Within r²SCAN, a platinum-on-silicon substitution (PtSi) in zinc-blende SiC (in its lowest form at each charge) (remark: the spin is unsure; not checked against measurements) is found to have a lowest principal value of the elastic dipole (positive if it expands the crystal) (charge 0) of 5.3 eV, a middle principal value of the elastic dipole (positive if it expands the crystal) (charge 0) of 11.7 eV and a highest principal value of the elastic dipole (positive if it expands the crystal) (charge 0) of 11.7 eV.
Within HSE, a carbon–magnesium defect pair (C_i–Mg_C) in cubic diamond (C) (in its lowest form at each charge) is found to have a lowest principal value of the elastic dipole (positive if it expands the crystal) (charge -1, Fermi level at the valence band top) of 33.0 eV, a middle principal value of the elastic dipole (positive if it expands the crystal) (charge -1, Fermi level at the valence band top) of 46.0 eV and a highest principal value of the elastic dipole (positive if it expands the crystal) (charge -1, Fermi level at the valence band top) of 90.1 eV.
Within r²SCAN, a titanium–silicon defect pair (TiHf–SiHf) in HfO2 [Pca2_1] (in its lowest form at each charge) (remark: the spin is unsure; not checked against measurements) is found to have a lowest principal value of the elastic dipole (positive if it expands the crystal) (charge -2, Fermi level at the valence band top) of 1.0 eV, a middle principal value of the elastic dipole (positive if it expands the crystal) (charge -2, Fermi level at the valence band top) of 5.3 eV and a highest principal value of the elastic dipole (positive if it expands the crystal) (charge -2, Fermi level at the valence band top) of 9.0 eV.
A vacancy–silicon defect pair (VZn–SiZn) in sphalerite (ZnS) (in the lowest form on its migration path) was studied in GGA-PBEsol (remark: not checked against measurements), where its lowest principal value of the elastic dipole (positive if it expands the crystal) (charge 0) equals -5.7 eV, its middle principal value of the elastic dipole (positive if it expands the crystal) (charge 0) equals -5.6 eV and its highest principal value of the elastic dipole (positive if it expands the crystal) (charge 0) equals -4.0 eV.